Simulation summary

Vac_N^× (site 1 of 4) in scandium indium nitride Sc2InN3 (Pmmm) (pure-element reservoirs, 24-atom supercell) was studied in SOGGA11, where its defect formation energy equals 2.18 eV.
Within HSE06, Cd_i^× in magnesium cadmium zinc selenide Mg2CdZnSe4 (Cm) (pure-element reservoirs, 32-atom supercell) is found to have a defect formation energy of 2.50 eV.
Vac_Zr^× in Zr4IrGa intermetallic (P4/mcc) (pure-element reservoirs, 24-atom supercell) was studied in OFR2 (remark: doubtful: it includes the strain energy of another functional's geometry), where its defect formation energy equals 3.01 eV.
A neutral C vacancy (site 2 of 2) in GeC (P2/m) (32-atom cell, Ge-rich) was studied in MACE-MPA-0+D3(BJ) (machine-learned potential), where its defect formation energy equals 1.85 eV.
Within r2SCAN, Vac_S^× in Pb2Sn2SSe3 (R-3m) (pure-element reservoirs, 32-atom supercell) is found to have a defect formation energy of 2.43 eV.
Within r2SCAN+D3(BJ)-ATM, a neutral K interstitial in K4CdBr6 (R-3c) (44-atom cell, from the pure elements) (remark: doubtful: it includes the strain energy of another functional's geometry) is found to have a defect formation energy of 0.00 eV.
Within optB86b-vdW, Vac_Cu^× (next to 12 Cu) in AgCu3 intermetallic (P4/mmm) (in the copper-rich limit, using a cell of 32 atoms) (remark: doubtful: it includes the strain energy of another functional's geometry) is found to have a defect formation energy of 1.03 eV.
N_i^× in SrMg8Zn4 intermetallic (I4/mmm) (pure-element reservoirs, 52-atom supercell) was studied in PBEsol, where its defect formation energy equals -1.44 eV.
Vac_Ga^× (site 1 of 2) in indium gallium aluminum arsenide InGa2AlAs4 (I-4) (pure-element reservoirs, 32-atom supercell) was studied in r2SCAN+D3(BJ)-ATM, where its defect formation energy equals 3.88 eV.
A neutral O vacancy (site 1 of 2) in Sr2Ti2O5 (P4/mmm) (36-atom cell, from the pure elements) was studied in SevenNet-0 (machine-learned potential), where its defect formation energy equals 5.15 eV.
A neutral H interstitial in In5Ga3Te8 (I4/mmm) (32-atom cell, from the pure elements) was studied in PET-OMat-S (machine-learned potential), where its defect formation energy equals 0.35 eV.
Vac_As^× in CsZn4P2As (P4/mmm) (pure-element reservoirs, 32-atom supercell) was studied in MS0 (remark: doubtful: it includes the strain energy of another functional's geometry), where its defect formation energy equals 1.64 eV.
Nb_Ni^× in niobium nickel silicide NbNi2Si2 (I4/mmm) (pure-element reservoirs, 25-atom supercell) was studied in r2SCAN+rVV10, where its defect formation energy equals 2.65 eV.
Vac_Al^× (5-fold site) in CaRh2Al2 intermetallic (P4/nmm) (pure-element reservoirs, 30-atom supercell) was studied in r2SCAN, where its defect formation energy equals 3.14 eV.
A neutral Se interstitial in RaGa2SiSe6 (P1) (30-atom cell, from the pure elements) was studied in PBEsol, where its defect formation energy equals 1.62 eV.
Within LDA, Vac_Sr^× (site 1 of 5) in strontium calcium silicide Sr5Ca3Si4 (Pm) (pure-element reservoirs, 24-atom supercell) (remark: doubtful: it includes the strain energy of another functional's geometry) is found to have a defect formation energy of 3.33 eV.
A neutral Y vacancy (site 3 of 3) in Y6ScGaN8 (R-3m) (48-atom cell, from the pure elements) was studied in PBEsol, where its defect formation energy equals 9.01 eV.
Within SOGGA11, a neutral Al interstitial in BaZnAl3 (I4mm) (45-atom cell, from the pure elements) (remark: doubtful: it includes the strain energy of another functional's geometry) is found to have a defect formation energy of 1.77 eV.
Within r2SCAN+D3(BJ), N_i^× in Sr8PtBi5 intermetallic (I-4) (pure-element reservoirs, 28-atom supercell) (remark: doubtful: it includes the strain energy of another functional's geometry) is found to have a defect formation energy of -0.05 eV.
Vac_Pd^× (next to 2 Al and 10 Pd) in Pd7Al intermetallic (Fm-3m) (in the aluminum-rich limit, using a cell of 32 atoms) was studied in r2SCAN, where its defect formation energy equals 0.93 eV.
Within HSE06, Vac_O^× (site 1 of 2) in lithium tantalum oxide Li2TaO3 (C2/m) (pure-element reservoirs, 36-atom supercell) (remark: doubtful: it includes the strain energy of another functional's geometry) is found to have a defect formation energy of 6.25 eV.
Vac_Mn^× in chromium manganese ruthenium antimonide CrMnRuSb (F-43m) (pure-element reservoirs, 32-atom supercell) was studied in HSE06 (remark: doubtful: it includes the strain energy of another functional's geometry), where its defect formation energy equals 0.17 eV.
Al_Cu^× (site 3 of 3) in Ca2Cu4Zn3Al intermetallic (P-4m2) (pure-element reservoirs, 30-atom supercell) was studied in r2SCAN+D3(BJ), where its defect formation energy equals 0.09 eV.
Within PBEsol, Vac_O^× (next to 1 Al and 1 Ti) in strontium titanium aluminum oxide Sr3Ti2AlO9 (P-3m1) (pure-element reservoirs, 45-atom supercell) is found to have a defect formation energy of 0.15 eV.
Within HSE06, Si_Co^× in cobalt aluminum silicide Co3Al3Si (R-3m) (pure-element reservoirs, 28-atom supercell) (remark: doubtful: it includes the strain energy of another functional's geometry) is found to have a defect formation energy of 2.34 eV.
Within SevenNet-l3i5 (machine-learned potential), Vac_Ba^× in barium silver nitride Ba6AgN (R-3) (pure-element reservoirs, 32-atom supercell) is found to have a defect formation energy of 0.40 eV.
Within r2SCAN+D3(BJ), Vac_As^× in Sc2PAs (R-3m) (pure-element reservoirs, 28-atom supercell) is found to have a defect formation energy of 3.38 eV.
Ti_Ru^× (next to 8 Ti) in Ti2Ru3IrAl2 intermetallic (P4/mmm) (pure-element reservoirs, 32-atom supercell) was studied in HSE06 (remark: doubtful: it includes the strain energy of another functional's geometry), where its defect formation energy equals 2.74 eV.
Within BLYP, Se_Au^× in potassium sodium gold selenide KNaAu2Se2 (Amm2) (pure-element reservoirs, 24-atom supercell) (remark: doubtful: it includes the strain energy of another functional's geometry) is found to have a defect formation energy of 1.24 eV.
A neutral Ge vacancy (5-fold site) in BaMg4Ge3 (P4/mmm) (32-atom cell, from the pure elements) was studied in r2SCAN, where its defect formation energy equals 2.09 eV.
Vac_N^× (next to 3 Hf and 3 Nb) in hafnium zirconium niobium nitride Hf3ZrNb2N6 (P-6m2) (pure-element reservoirs, 48-atom supercell) was studied in r2SCAN+SOC, where its defect formation energy equals 3.12 eV.
Within MACE-MPA-0 (machine-learned potential), Vac_Y^× in yttrium indium oxide Y6In2O (Fm-3m) (pure-element reservoirs, 36-atom supercell) is found to have a defect formation energy of 1.08 eV.